MgNb2Ni3 in P4/mmm was studied in PBEsol, where its ΔHf equals -0.2 eV per atom.